We ran r2SCAN meta-GGA on Al₂GaInO₆ in C2/c and found that its V/N is 11.6 Å³ per atom.

We ran r2SCAN meta-GGA on AlB₄Fe₂V(111) in Pmmm and found that its surface energy per unit area is 2.32 J m-2.